Computed values

C10H15ClCuN2O2S (P-1) by r2SCAN+rVV10 => calculated electronic band gap 1.40 eV
ZnMnO3 (R-3) by HSE06 => calculated electronic band gap 3.30 eV
CsKZnH4 (Cmcm) by HSE06 => calculated electronic band gap 4.47 eV
Na2SrCeO4 (P2/m) by HSE06 => calculated electronic band gap 4.11 eV
Hf3Ni3Bi4 (I-43d) by r2SCAN => calculated electronic band gap 0.71 eV
La3BiSe6 (Cmc2_1) by HSE06 => calculated electronic band gap 2.03 eV
Rb2K2SI2 (I4/mmm) by r2SCAN+rVV10 => calculated electronic band gap 1.79 eV
C8H2CdCl2O4 (P2_1/c) by HSE06 => calculated electronic band gap 3.85 eV
Y2RhSb (Amm2) by r2SCAN => calculated electronic band gap 0.00 eV
YbInI4 (P2/m) by HSE06 => calculated electronic band gap 0.00 eV
Pb3SnSe4 (P4/mmm) by HSE06 => calculated electronic band gap 0.14 eV
C19H25NO8 (P1) by r2SCAN+rVV10 => calculated electronic band gap 3.40 eV
Ag2FeAlO4 (P-3m1) by HSE06 => calculated electronic band gap 2.48 eV
Na2NpF8 (I4/mmm) by r2SCAN+U => calculated electronic band gap 1.41 eV
C9H14AgN5S3 (P6_3/m) by HSE06 => calculated electronic band gap 4.33 eV
K3PtP2 (C2/c) by HSE06 => calculated electronic band gap 0.00 eV
Pa2PuO6 (P-3m1) by HSE06 => calculated electronic band gap 0.00 eV
K3AcPu2S6 (C2/m) by HSE06 => calculated electronic band gap 2.25 eV
ordered K0.5Li0.5I0.5Cl0.5 (P3m1) by HSE06 => calculated electronic band gap 5.57 eV
LaGaSe2 (C2) by r2SCAN+rVV10 => calculated electronic band gap 0.35 eV
TlCu2GaS4 (I-42m) by r2SCAN => calculated electronic band gap 0.00 eV
InVTe2O8 (P21/c) by HSE06 => calculated electronic band gap 4.09 eV
Mg7(HAsO4)4(AsO4)2 (P-1) by HSE06 => calculated electronic band gap 5.63 eV
ordered CuGeAs1.5P0.5 (C2) by HSE06 => calculated electronic band gap 0.00 eV
Cs2Se2 (Pbam) by r2SCAN+rVV10 => calculated electronic band gap 1.60 eV
Pb2PuI6 (C2/m) by HSE06 => calculated electronic band gap 0.83 eV
Ni3Ir2Zn (P-1) by r2SCAN => calculated electronic band gap 0.00 eV
Ag2Cu2O3 (I4_1/amd) by HSE06 => calculated electronic band gap 2.27 eV; vs lab value: Ag2Cu2O3 (I41/amd): optical gap 2.2 eV (direct, RF magnetron sputtered film)
Nb4Cr2Ga3C3 (C2/c) by r2SCAN => calculated electronic band gap 0.00 eV
La2PtAl6Ge4 (R-3m) by r2SCAN => calculated electronic band gap 0.00 eV
Ag2SnTe3 (Cmc21) by HSE06 => calculated electronic band gap 0.61 eV; vs lab value: Ag2SnTe3 (phase not stated): band gap 0.08 eV (thermal gap, transport)
TlCu2ICl2 (P2_1/m) by HSE06 => calculated electronic band gap 3.31 eV